DFT results

Compound  Case  Method  Remark  Favored charge state with the Fermi energy at the 4H-SiC VBM [e]  Lowest-formation-energy charge state at the 4H-SiC conduction band minimum [e]
O vacancy near the interface of SiO₂ on 4H-SiC, polar (0001)/(000-1) faces  2.6 Å into a-SiO₂ from interface 1 (a-SiO₂ on Si-face (0001) 4H-SiC)  HSE06 hybrid DFT  one site in one model; shallow levels aren't counted  2  0.00